Crystal; Symmetry; Theory; Electron effective mass m* [m₀]
In2Sb2TeSe5; Pm; HSE06+D3(BJ); 0.17